First-principles data

Lomer edge dislocation with an O interstitial in Ge (space group Fd$\bar{3}$m, cubic) (Burgers vector 1/2⟨110⟩, line along ⟨110⟩, glide plane (001), core structure: 5/7 ring, one defect per 16.1 Å of line) was studied in r²SCAN (remark: the crystal between the cell's cores is strongly sheared), where its distance from O to its nearest atom (in the bulk, charge 0) equals 1.77 Å, its Löwdin charge of O (in the bulk, charge 0) equals -0.75 e and its relaxation volume (in the bulk, charge 0) equals 13.6 Å³.
Within r²SCAN, interstitial O at the B core of the 30° Shockley partial in BAs (space group F-43m) (Burgers vector 1/6⟨112⟩, line along ⟨110⟩, glide plane (111), core structure: glide set, with its core atoms paired along the line, one defect per 13.5 Å of line) is found to have a distance from O to its nearest atom (at the core, charge 0) of 1.38 Å, a Löwdin charge of O (at the core, charge 0) of -0.44 e, a distance of its best site from the core's centre (charge 0) of 0.2 Å and an excess Voronoi volume of its best site in the clean core (charge 0) of 1.8 %.